Simulation summary

CrB-type yttrium monosilicide (001), 11.4 Å slab | r2SCAN | surface energy σ 1.22 J/m2
intermetallic Sr3Cu2In4 (110) [C2/m], 8.6 Å slab | PET-MAD-S 1.6 (machine-learned potential) (remark: doubtful: the cells may differ in a second way, such as a distortion that only some of them made, so their differences needn't come from the stated change) | surface energy σ 0.67 J/m2
intermetallic SrMgPd2Ga (100) [I-4m2], 4.2 Å slab | mBEEF (remark: doubtful: it includes the strain energy of another functional's geometry) | surface energy σ 0.84 J/m2
intermetallic Mg6RhAg2 (10-10) [P-3m1], 8.0 Å slab | PET-MAD-S 1.6 (machine-learned potential) | surface energy σ 1.02 J/m2
intermetallic NbVMo3 (001) [Cmcm], 8.8 Å slab | SG4 (remark: doubtful: it includes the strain energy of another functional's geometry) | surface energy σ 2.98 J/m2
intermetallic CaAu3Sn3 (010) [P2_1/m], 9.4 Å slab | PBEsol | surface energy σ 0.71 J/m2
intermetallic FeCoPt (11-20) [P-6m2], 8.2 Å slab | AM05 (remark: doubtful: it includes the strain energy of another functional's geometry) | surface energy σ 2.42 J/m2
intermetallic TiTa2 (110) [I4/mmm], 9.3 Å slab | CHGNet 0.3.0 (machine-learned potential) | surface energy σ 1.66 J/m2
Cs2SnBrI3 (100) [Immm], 14.4 Å slab | r2SCAN (remark: doubtful: the k-mesh, or the interpolation on it, may be too coarse) | surface energy σ 0.08 J/m2
LaIrGe (lanthanum iridium germanide) [P2_13], (001) surface, 9.7 Å slab | MS-PBEl (remark: doubtful: it includes the strain energy of another functional's geometry) | surface energy σ 1.26 J/m2
intermetallic Lu2Pt (010) [Pnma], 4.6 Å slab | r2SCAN | surface energy σ 0.91 J/m2
In5PAs2Sb2 (100) [I-4m2], 6.6 Å slab | LDA (remark: doubtful: it includes the strain energy of another functional's geometry) | surface energy σ 0.64 J/m2